Computed values

W(OH)Cl<sub>4</sub> on Si-terminated tetragonal WSi<sub>2</sub>(112); r2SCAN+rVV10//rev-vdW-DF2 (remark: the same calculation in rev-vdW-DF2 missed its lab check; the surface itself rearranges; some starts fell apart, so it may be short-lived); formation energy (against W(s), HCl(g), H2O(g) and H2(g)) -4.10 eV
La,Gd-codoped polar orthorhombic (Pca2_1) HfO<sub>2</sub> with La on 6.25% and Gd on 6.25% of the cation sites and compensating vacancies on 3.12% of the O sites, 0 GPa, one Hf<sub>28</sub>La<sub>2</sub>Gd<sub>2</sub>O<sub>62</sub> quasirandom supercell, lowest of the unconstrained ferroelectric switching paths found, 32 formula units; GGA-PBEsol (remark: not checked against measurements); switching barrier 14.0 meV per formula unit
the aqueous cleavage of the Si-C bond of Si(OH)3-C(SiH3)3 (a cluster model of SiC or SiCO) by OH⁻, 3 further explicit waters, etchant at 1 mol/L, associative path; r2SCAN-D4/SMD//B3LYP-D4 (remark: this method missed its lab check; the change with temperature is unreliable); log10 of the Eyring rate per bond in s⁻¹ (80 °C, 1 mol/L of etchant) 3.1
elementary step SiCl<sub>3</sub>F* + * → SiCl<sub>2</sub>F* + Cl* on TaSi<sub>2</sub>(10-12) with Si termination; r2SCAN+rVV10//rev-vdW-DF2 (remark: not checked against measurements); reaction energy (each species adsorbed separately) -0.98 eV
amorphous In-Zn mixed oxide with a molar In-to-Zn ratio of 1:1, O atom (bonded to 3 In and 1 Zn; 3.91 Å from the defect) at interstitial H (charge -1; as a hydroxyl; nearest metals In at 2.6 Å, In at 2.7 Å, In at 2.7 Å, Zn at 2.9 Å and Zn at 3.1 Å); HSE06 on r2SCAN geometries (remark: such values missed their lab check; a learned potential made the glass; metals trap two of the electrons, and in HSE06 such forms are almost never as stable as charge +1; includes a lasting rearrangement of the glass); quadrupole coupling C_Q of ¹⁷O -1.75 MHz
NHNH(ads) on nitrogen-terminated ε-TaN(10-11); r2SCAN+rVV10//rev-vdW-DF2 (remark: the same calculation in rev-vdW-DF2 missed its lab check on binding energies); harmonic free energy of adsorption at 10 Pa (200 °C) -3.59 eV; harmonic free energy of adsorption at 10 Pa (300 °C) -3.32 eV; harmonic free energy of adsorption at 10 Pa (400 °C) -3.05 eV
dried amorphous SiO2, with strained, exposed Si and 1.4 free OH per nm², N atom (bonded to 2 C and Si, and to Si of the surface) of intact adsorbed SiMe3(NEt2), coverage 0.69 per nm²; HSE06 ΔSCF on r2SCAN+rVV10 geometries (remark: its lab check passed, but had no case like this; one small patch, and a learned potential made the glass; the surface is metastable, as it has a lower form); core-level N 1s binding energy (from the vacuum level of the adsorbate-free surface, calibrated to one measured line) 405.95 eV
Al<sub>7</sub>BN<sub>8</sub> (#8), zirconium-on-boron substitution (Zr<sub>B</sub>), ordered alloy, under the most favorable growth conditions for the defect, Δμ_Zr = -1.84 eV and Δμ_B = -0.68 eV relative to the elemental phases; r2SCAN with HSE06 band edges (remark: the host itself is unstable; the chemical potentials are unsure; not converged with the cell's size; the defect may not keep this charge in a larger cell; not checked against measurements); formation energy with Fermi level at valence band top (charge -2) 10.70 eV; formation energy with Fermi level at valence band top (charge -3) 16.15 eV
Mo(110)/a-SiO<sub>2</sub>/Mo(110) MIM structure with 1.8 added oxygen atoms per nm², model's 4 Mo atoms bonded to nine Mo and one O in the electrode in a stack; PBEsol on r2SCAN geometries (remark: atoms' shifts narrowly missed their lab check; one small model of the interface; the stack has a lower, rebuilt form); mean initial-state Mo 3d binding-energy shift (relative to the mean line inside the electrode) 0.02 eV; lowest initial-state Mo 3d binding-energy shift (relative to the mean line inside the electrode) -0.03 eV; highest initial-state Mo 3d binding-energy shift (relative to the mean line inside the electrode) 0.14 eV
Sn substituting for Ga, with F added, near the a-Al<sub>2</sub>O<sub>3</sub>/a-InGaZnO<sub>4</sub> interface, a-InGaZnO<sub>4</sub> side of interface 1, d = 2.5 Å; r²SCAN (remark: one site in one model; includes a wider rearrangement of the stack; not checked against measurements); binding energy (positive if bound) relative to a free F atom (Fermi level at the VBM of amorphous InGaZnO4) 2.60 eV; binding energy (positive if bound) relative to a free F atom (Fermi level at mid-gap of amorphous InGaZnO4) 3.35 eV; binding energy (positive if bound) relative to a free F atom (Fermi level at the CBM of amorphous InGaZnO4) 4.11 eV
rhombohedral BaTiO3 (R3m), interstitial K; r²SCAN; Bader charge of the K atom (defect charge +1) 0.70 e
SiO<sub>2</sub> on (110) silicon, Si atom (bonded to 4 Si at 2.33 to 2.38 Å; 3.8 Å from the defect's centre; 8.5 Å into the Si from the interface) at a Si vacancy (charge -1; spin moment 1 μB; 6.7 Å into the Si from the interface) in a stack; PBEsol ΔSCF on HSE06 geometries (remark: atoms' shifts narrowly missed their lab check; one small model of the interface; the mean of any spin-split line; the frozen core made Si's shifts 12% too large in test molecules); core-level Si 2p binding-energy shift (relative to the mean line inside the Si without the defect) -0.40 eV